| Compound | Space group | Theory | Enthalpy of formation [eV atom⁻¹] |
|---|---|---|---|
| MgZn4Te5 | P3m1 | r2SCAN+rVV10 | -0.6 |
| GeWO4 | Cmmm | r2SCAN+U | -1.9 |